Calculated properties

Compound & Symmetry & Case & Method & Remark & Result \\
\hline
diamond (C) & - & aluminum–carbon complex (Al$_{C}$–C$_{i}$), charge -2, Cs symmetry, local vibrational mode: the 3rd highest of 5 found about its light atoms, mostly of atoms other than the defect's C & PBEsol at r2SCAN's lattice & the defect has a further local mode, which wasn't calculated & harmonic wavenumber 1485 cm-1 \\
Mo(N(CH$_{3}$)$_{2}$)4 on an Mo(110) slab with 14.3 Al per nm² preadsorbed & - & 1.75 nm² surface supercell & rev-vdW-DF2 & this method missed its lab check on clean surfaces & adsorption energy (negative if bound) -1.02 eV \\
K_i in amorphous W$_{4}$N & - & seeded in the largest open-volume sites and relaxed, site-averaged & r2SCAN & a learned potential made the glass & Bader charge of K (at rest) 0.59 e; Bader volume of K (at rest) 13.1 Å³; magnetic moment of K (at rest) 0 μB; distance from K to its nearest atom (at rest) 2.44 Å \\
low-density non-crystalline InGaZnO$_{4}$ (mass density 5.53 g/cm³) & - & H atom (neighbours Zn at 1.61 Å (which has 3 O), In at 2.13 Å (4 O); nearest O at 2.50 and 2.81 Å) at an O vacancy with one H 2.6 Å away (charge 0; as H on metal; the missing O was bonded to 1 Ga and 3 Zn; the metals nearest to the vacant site are Ga at 2.0 Å, Zn at 2.3 Å, Zn at 2.6 Å, Zn at 2.8 Å and Zn at 3.3 Å) & r2SCAN & a learned potential made the glass; the structure isn't a minimum in HSE06; it may ionize in a larger cell; this form is never the stable one in HSE06 & net s spin on the atom (in its PAW sphere) 0.006 electrons \\
transition structure for gas-phase silyl-group transfer between GeH$_{4}$ and SiHCl$_{3}$ to form GeH$_{3}$SiCl$_{3}$ and H$_{2}$ & - & on the singlet surface & ωB97X-D3(BJ) & - & magnitude of the imaginary frequency 1361 cm-1; H-Si distance (additional bond between the two reactants) 1.57 Å; H-Si Mayer bond order (additional bond between the two reactants) 0.45; total Hirshfeld charge on the first reactant's atoms 0.13 e \\
gaseous NbOBr & - & name: bromooxoniobium & binary-encounter-Bethe (BEB) theory on G0W0 levels//ωB97X-D3(BJ) & not checked against measurements & total electron-impact ionization cross section at 50 eV 11.3 Å²; total electron-impact ionization cross section at 70 eV 11.6 Å²; total electron-impact ionization cross section at 100 eV 11.1 Å²; total electron-impact ionization cross section at 200 eV 8.64 Å²; total electron-impact ionization cross section at 500 eV 5.03 Å²; total electron-impact ionization cross section at 1000 eV 3.04 Å² \\
Co_5 on O-terminated TiN(111) (O filling the next N layer's sites, H on 1/3 of the O) & - & best structure from the search, no reaction with the substrate & RPBE & the same calculation in r2SCAN+rVV10 missed its lab check; a larger cell may hold a lower, longer shape; rests on an intact structure that is metastable against reacting with the surface; an idealized termination & binding energy per atom against isolated adatoms (positive if bound) 1.31 eV; energy to detach one atom as an isolated adatom 2.20 eV; energy per atom relative to the bulk metal 1.98 eV; binding energy per atom against free atoms (positive if bound) 2.37 eV; energy to split into adsorbed clusters of 3 and 2 atoms 2.59 eV \\
alpha-SnO & P4/nmm & vacancy of O, net spin 1 μB at charge +1 and 0 μB at charge 0 & r2SCAN + one-dimensional multiphonon theory with HSE06 coupling & one charge is never the lowest (negative U); the carrier changes its orbital on the way; from an extrapolated curve; such values missed their lab check badly, and real capture can be far faster & direct multiphonon capture cross-section at 300 K (hole capture at charge 0) 5.8e-18 cm² \\
Ta & Im-3m & in shear on (123) along [-1-11], other stresses relaxed & RPBE & the same calculation in r2SCAN missed its lab check; in r2SCAN an instability sets in before the peak & ideal shear strength (first peak of the true stress) 6.10 GPa \\
the reaction MoO2Cl2* + Si* → MoO2Cl* + SiCl* on Si-terminated Mo3Si(110) precovered with 11.8 O per nm² & - & 1.35 nm² cell & harmonic transition-state theory on optB88-vdW//rev-vdW-DF2 & the same calculation in rev-vdW-DF2 missed its lab check on clean surfaces' barriers; the surface itself rearranges; the layer rearranges into a higher form than its reference, and a lower one may exist; an adsorbed state may be short-lived; the layer has a lower arrangement that the search missed; the barrier may be too high, as the path starts above the reactants' lowest state & log10 of the backward rate constant in s⁻¹ (300 °C, per site at unit coverages) -26.9 \\
wurtzite GaN & P63mc & Ca on Ga's site next to Sn on Ga's site, charge +1, spin 1/2, about C1 symmetry, nucleus: Ca with 5 N at 2.19 to 2.96 Å, part of the defect, 2.24 Å from the atom with the most spin & DD-PBE0 on HSE06 geometries & - & quadrupole coupling eQVzz/h of ⁴³Ca -2.78 MHz; net spin on the atom (in its Voronoi cell) 0.041 electrons \\
Cr diffusion in bulk hcp Ru & - & - & PBEsol & the same calculation in r2SCAN missed its lab check & energy of the substitutional Cr above the most stable state of Cr there 0.00 eV; energy of the pair of substitutional Cr and a vacancy on Ru sites above the most stable state of Cr there 3.08 eV \\
bare Al(111) & - & ordered monolayer of the carboxylic acid C12H22O2 (R-COOH → RCOO* + ½ H2, R = undec-10-enyl), 4.15 molecules per nm², 2 per cell & BEEF-vdW on rev-vdW-DF2 geometries & not checked against measurements & work function of the uncoated surface 4.27 eV \\
Si3H8 adsorbed on Si-terminated TaSi2(10-12) precovered with 7.9 Br per nm² & - & 1.53 nm² cell & r2SCAN+rVV10//rev-vdW-DF2 & the same calculation in rev-vdW-DF2 missed its lab check on clean surfaces; the surface itself rearranges; an adsorbed state may be short-lived; it may split as it lands; the layer has a lower arrangement that the search missed; may include a further rebuilding of the surface; the clean surface was searched harder than the layer; it binds differently on the clean surface & change in adsorption energy from the clean surface (positive if weaker) 0.82 eV \\
reaction Ir(acac)3(g) + 3/4 CH3OH(g) → Ir(s) + 3 Hacac(g) + 3/4 CO(g) & - & Hacac: acetylacetone (enol), acac: acetylacetonate & r2SCAN+rVV10//rev-vdW-DF2 & this method missed its lab check, putting depositions too far uphill & electronic reaction energy 0.09 eV; reaction free energy with each gas at 1 bar (200 °C) -1.88 eV; reaction free energy with each gas at 1 bar (300 °C) -2.24 eV; reaction free energy with each gas at 1 bar (400 °C) -2.60 eV \\
orthorhombic PbZrO$_{3}$ & - & tin incorporated on the lead sublattice, lattice site 4g, 4 bonds to O averaging 2.50 Å & r2SCAN with HSE06 band edges & a charge may not be stable; a further charge may be stable & lowest stable charge -4 e \\